Simulation summary

Compound, Space group, Method, Result
Tl2BeCl4, P21/m, r²SCAN+rVV10, electron effective mass me* along the b direction 0.44 m_e; electron effective mass in a direction tilted 2 degrees from the a axis 0.50 m_e; electron effective mass at 2° from the normal to the ab plane 0.69 m_e
Ag2CdSiSeS3, Cm, DFT (r2SCAN), electron effective mass in a direction tilted 2 degrees from the a axis 0.19 m_e; electron effective mass me* along the b direction 0.20 m_e; electron effective mass at 2° from the normal to the ab plane 0.24 m_e
Li2Pb3Cl8, C2/m, r²SCAN+rVV10, electron effective mass me* along the b direction 0.52 m_e; electron effective mass along a direction 2° from [001] 0.68 m_e; electron effective mass at 2° from the normal to the bc plane 22 m_e
C20H13BrO2S, P-1, r²SCAN+rVV10, electron effective mass at 16° from [11−1] 3.6 m_e; electron effective mass at 10° from [1−10] 7.7 m_e; electron effective mass at 14° from [101] 11 m_e
Ca3GaN3, Cmce, DFT (r2SCAN), effective mass of electrons along the crystallographic c axis 0.67 m_e; electron effective mass me* along the b direction 0.90 m_e; electron effective mass along [100] 5.4 m_e
AcBi2Na3S6, C2/m, r²SCAN+rVV10, electron effective mass me* along the b direction 0.58 m_e; electron effective mass along [100] 0.60 m_e; effective electron mass along c* 11 m_e
Bi2Br2SeTe, P3m1, r²SCAN+rVV10, effective mass of electrons in the (001) plane 0.31 m_e; effective mass of electrons along the crystallographic c axis 5.0 m_e
tetragonal F2Sn, -, DFT (r2SCAN), effective mass of electrons in the (001) plane 0.70 m_e; effective mass of electrons along the crystallographic c axis 0.75 m_e
TlNpBr5, C2/c, r²SCAN+rVV10, electron effective mass along a direction 2° from [001] 9.1 m_e; electron effective mass at 2° from the normal to the bc plane 27 m_e; electron effective mass me* along the b direction 39 m_e
Ag2BiLaO2Se2, P4mm, DFT (r2SCAN), effective mass of electrons in the (001) plane 0.16 m_e; effective mass of electrons along the crystallographic c axis 0.57 m_e
Al2Li3O6V, C2/m, r²SCAN+U, electron effective mass in a direction tilted 7 degrees from the a axis 6.7 m_e; electron effective mass me* along the b direction 20 m_e
SnTe2, I-42d, r²SCAN+rVV10, effective mass of electrons in the (001) plane 0.36 m_e; effective mass of electrons along the crystallographic c axis 0.56 m_e
AlGa2Te3, C2/m, r²SCAN+rVV10, electron effective mass me* along the b direction 0.35 m_e; electron effective mass at 8° from the normal to the ab plane 0.39 m_e; electron effective mass in a direction tilted 8 degrees from the a axis 0.83 m_e
Rb3Sc2Te6U, C2/m, r²SCAN+rVV10, electron effective mass at 5° from the normal to the ab plane 1.0 m_e; electron effective mass perpendicular to that direction 0.51 m_e
C6H6S6, P21/c, r²SCAN+rVV10, electron effective mass me* along the b direction 0.82 m_e; electron effective mass along a direction 10° from [001] 3.3 m_e; electron effective mass at 10° from the normal to the bc plane 4.2 m_e
AlCuMg30O32, P4/mmm, DFT (r2SCAN), effective mass of electrons in the (001) plane 0.38 m_e; effective mass of electrons along the crystallographic c axis 0.39 m_e